MnTiMg$_2$O$_6$ in No. 123 by PBE+U (remark: not the ground state; doubtful) => density of states within about 0.2 eV of the Fermi level 0.122 states/eV per atom, spin polarisation near the Fermi level 16.02 %
Al$_4$Pt in No. 68, in the unit cell of CoAl$_4$ by RPBE => density of states within about 0.2 eV of the Fermi level 0.406 states/eV per atom
NiAs$_2$ in No. 225, uniaxial [110] strain of +1.5% by r2SCAN => density of states within about 0.2 eV of the Fermi level 0.285 states/eV per atom, mean Fermi velocity 5.507 10⁵ m/s, energy relative to the unstrained cell 0.808 meV/atom, uniaxial stress, positive in tension 1.059 GPa
SnZnLu$_6$C$_2$ in No. 123 by PBEsol => density of states within about 0.2 eV of the Fermi level 0.375 states/eV per atom
Ru2HgSi in P4/mmm, +2.4% uniaxial strain along [110] by LAK => density of states within about 0.2 eV of the Fermi level 0.961 states/eV per atom, mean Fermi velocity 3.366 10⁵ m/s
orthorhombic PtSi, uniaxial [100] strain of +1.5% by r2SCAN => density of states within about 0.2 eV of the Fermi level 0.225 states/eV per atom
HfTi2Nb2N5 in R-3m, +2.4% uniaxial strain along [11-20], other dimensions held by PBEsol => density of states within about 0.2 eV of the Fermi level 0.374 states/eV per atom, energy relative to the unstrained cell 9.069 meV/atom, uniaxial stress, positive in tension 11.58 GPa
Fe in No. 225 by PW91 (remark: doubtful) => density of states within about 0.2 eV of the Fermi level 1.693 states/eV per atom, mean Fermi velocity 3.619 10⁵ m/s, shear modulus (Hill average) 130.9 GPa, Young's modulus (Hill average) 342.3 GPa, elastic constant C11 400.0 GPa, elastic constant C12 243.5 GPa [experiment: Fe (Im-3m): Young's modulus 210 GPa (99% Fe); Fe (bcc, Im-3m): shear modulus 81.6 GPa]
Al$_4$NiRu in No. 166 by vdW-DF-cx => density of states within about 0.2 eV of the Fermi level 0.548 states/eV per atom
In$_6$ZrBa in No. 123, +2% [001] uniaxial strain, lateral dimensions fixed by revPBE => density of states within about 0.2 eV of the Fermi level 0.552 states/eV per atom, energy relative to the unstrained cell 2.307 meV/atom, uniaxial stress, positive in tension 1.185 GPa
Co$_6$TaTi in No. 123 by SCAN => density of states within about 0.2 eV of the Fermi level 0.662 states/eV per atom
MoSnTe$_4$, two-dimensional (2D) nanosheet by PBE => density of states within about 0.2 eV of the Fermi level 0.719 states/eV per atom
Sn$_2$NiCu$_3$Ag$_2$ in No. 160, 1.5 GPa by AM05 => density of states within about 0.2 eV of the Fermi level 0.343 states/eV per atom
Ru$_4$N in No. 221, in the unit cell of Fe$_4$N by PBE => density of states within about 0.2 eV of the Fermi level 0.857 states/eV per atom
In$_2$Ca in No. 194, ε$_{biax}$ = -2.4% in the (0001) plane by PBEsol => density of states within about 0.2 eV of the Fermi level 0.139 states/eV per atom, energy relative to the unstrained cell 13.51 meV/atom, mean in-plane stress, positive in tension -3.410 GPa
AlPTe$_4$ in No. 23 by rev-vdW-DF2 => density of states within about 0.2 eV of the Fermi level 0.395 states/eV per atom
NaCl-type VH by PBE => density of states within about 0.2 eV of the Fermi level 0.808 states/eV per atom, mean Fermi velocity 2.943 10⁵ m/s
Ga$_3$Ni$_5$ in No. 65, uniaxial [001] strain of -2% by PBEsol => density of states within about 0.2 eV of the Fermi level 0.435 states/eV per atom, energy relative to the unstrained cell 2.021 meV/atom, uniaxial stress, positive in tension -2.937 GPa
AlIn$_2$NAs$_2$ in No. 44, sheared by +2.4% between the [001] and [010] axes by r2SCAN => density of states within about 0.2 eV of the Fermi level 0.047 states/eV per atom, energy relative to the unstrained cell 1.670 meV/atom, shear stress 1.044 GPa
IrTiO$_3$ in No. 161 by PBEsol => density of states within about 0.2 eV of the Fermi level 0.681 states/eV per atom, spin polarisation near the Fermi level 53.31 %, largest spin moment on one atom 0.562 μB
AlBNAs in No. 160, 2 GPa by LAK => density of states within about 0.2 eV of the Fermi level 0.142 states/eV per atom
AlScTe$_2$H$_2$ in No. 25, 12 GPa by vdW-DF-cx => density of states within about 0.2 eV of the Fermi level 0.176 states/eV per atom
Sn$_2$Cu$_2$Th in No. 129, ε$_{biax}$ = -1% in the (001) plane by r2SCAN+SOC => density of states within about 0.2 eV of the Fermi level 0.228 states/eV per atom
CrN in No. 187, ε$_{biax}$ = +2.4% in the (11-20) plane by TPSS => density of states within about 0.2 eV of the Fermi level 0.740 states/eV per atom, mean Fermi velocity 3.221 10⁵ m/s